crystal  symmetry  theory  result
RbHf2Br9  P2/c, #13  r²SCAN + spin-orbit coupling  VB spin splitting 0.00 meV; valence-band spin-splitting strength α_v 0.00 eV Å; conduction-band spin splitting Δ_c 0.00 meV; conduction-band spin-splitting coefficient α 0.00 eV Å
C16H13NO4S  P-1  r²SCAN + spin-orbit coupling  VB spin splitting 0.00 meV; valence-band spin-splitting strength α_v 0.00 eV Å; conduction-band spin splitting Δ_c 0.00 meV; conduction-band spin-splitting coefficient α 0.00 eV Å
SrSc2Te4  Pnma, #62  r²SCAN + spin-orbit coupling  VB spin splitting 0.00 meV; valence-band spin-splitting strength α_v 0.00 eV Å; conduction-band spin splitting Δ_c 0.00 meV; conduction-band spin-splitting coefficient α 0.00 eV Å
ThNBr  P4/nmm, #129  r²SCAN + spin-orbit coupling  VB spin splitting 0.00 meV; valence-band spin-splitting strength α_v 0.00 eV Å; conduction-band spin splitting Δ_c 0.00 meV; conduction-band spin-splitting coefficient α 0.00 eV Å
Sn5O2(PO4)2  P-1, #2  r²SCAN + spin-orbit coupling  VB spin splitting 0.00 meV; valence-band spin-splitting strength α_v 0.00 eV Å; conduction-band spin splitting Δ_c 0.00 meV; conduction-band spin-splitting coefficient α 0.00 eV Å
Tl2Sr(SeO4)2  R-3m  r²SCAN + spin-orbit coupling  VB spin splitting 0.00 meV; valence-band spin-splitting strength α_v 0.00 eV Å; conduction-band spin splitting Δ_c 0.00 meV; conduction-band spin-splitting coefficient α 0.00 eV Å
RaAg2SiS4  I222, #23  r²SCAN + spin-orbit coupling  VB spin splitting 0.00 meV; valence-band spin-splitting strength α_v 0.05 eV Å; conduction-band spin splitting Δ_c 0.00 meV
ordered Zr0.75Ti0.25O2  I-42m, #121  r²SCAN + spin-orbit coupling  VB spin splitting 0.00 meV; conduction-band spin splitting Δ_c 0.00 meV
Na4FeH6  P4/mnc, #128  r²SCAN + spin-orbit coupling  VB spin splitting 0.00 meV; valence-band spin-splitting strength α_v 0.00 eV Å; conduction-band spin splitting Δ_c 0.00 meV; conduction-band spin-splitting coefficient α 0.00 eV Å
LiPbAuS2  P2/c, #13  r²SCAN + spin-orbit coupling  VB spin splitting 0.00 meV; valence-band spin-splitting strength α_v 0.00 eV Å; conduction-band spin splitting Δ_c 0.00 meV; conduction-band spin-splitting coefficient α 0.00 eV Å
Ac2GeMoO8  I-4  r²SCAN + spin-orbit coupling  VB spin splitting 0.00 meV; conduction-band spin splitting Δ_c 6 meV; conduction-band spin-splitting coefficient α 0.06 eV Å
CsIn4Br5  I4/mmm, #139  r²SCAN + spin-orbit coupling  VB spin splitting 0.00 meV; valence-band spin-splitting strength α_v 0.00 eV Å; conduction-band spin splitting Δ_c 0.00 meV; conduction-band spin-splitting coefficient α 0.00 eV Å
Tl2PbCl8  C2/m, #12  r²SCAN + spin-orbit coupling  VB spin splitting 0.00 meV; valence-band spin-splitting strength α_v 0.00 eV Å; conduction-band spin splitting Δ_c 0.00 meV; conduction-band spin-splitting coefficient α 0.00 eV Å
AsPO5  C2/c, #15  r²SCAN + spin-orbit coupling  VB spin splitting 0.00 meV; valence-band spin-splitting strength α_v 0.00 eV Å; conduction-band spin splitting Δ_c 0.00 meV; conduction-band spin-splitting coefficient α 0.00 eV Å
TlBi2Cl7  P-1  r²SCAN + spin-orbit coupling  VB spin splitting 0.00 meV; valence-band spin-splitting strength α_v 0.00 eV Å; conduction-band spin splitting Δ_c 0.00 meV; conduction-band spin-splitting coefficient α 0.00 eV Å
CaMgSnCl6  P-31c, #163  r²SCAN + spin-orbit coupling  VB spin splitting 0.00 meV; valence-band spin-splitting strength α_v 0.00 eV Å; conduction-band spin splitting Δ_c 0.00 meV; conduction-band spin-splitting coefficient α 0.00 eV Å
BiSbTe2S  R3m, #160  r²SCAN + spin-orbit coupling  VB spin splitting 68 meV; valence-band spin-splitting strength α_v 2.1 eV Å; conduction-band spin splitting Δ_c 94 meV; conduction-band spin-splitting coefficient α 2.9 eV Å
RuAsSe  P21, #4  r²SCAN + spin-orbit coupling  VB spin splitting 0.00 meV; valence-band spin-splitting strength α_v 0.06 eV Å; conduction-band spin splitting Δ_c 72 meV
Cs2BeO2  P21/c, #14  r²SCAN + spin-orbit coupling  VB spin splitting 0.00 meV; valence-band spin-splitting strength α_v 0.00 eV Å; conduction-band spin splitting Δ_c 0.00 meV; conduction-band spin-splitting coefficient α 0.00 eV Å
CaLa2SnO6  R3, #146  r²SCAN + spin-orbit coupling  VB spin splitting 0.00 meV; conduction-band spin splitting Δ_c 0.00 meV
Ca2YTaN4  P2/m  r²SCAN + spin-orbit coupling  VB spin splitting 0.00 meV; valence-band spin-splitting strength α_v 0.00 eV Å; conduction-band spin splitting Δ_c 0.00 meV; conduction-band spin-splitting coefficient α 0.00 eV Å
Na3BO3  P21/c, #14  r²SCAN + spin-orbit coupling  VB spin splitting 0.00 meV; valence-band spin-splitting strength α_v 0.00 eV Å; conduction-band spin splitting Δ_c 0.00 meV; conduction-band spin-splitting coefficient α 0.00 eV Å
BaCu2F8  I-4  r²SCAN + spin-orbit coupling  VB spin splitting 14 meV; conduction-band spin splitting Δ_c 4 meV
Ti(SO4)2  R3, #146  r²SCAN + spin-orbit coupling  VB spin splitting 2 meV; conduction-band spin splitting Δ_c 0.00 meV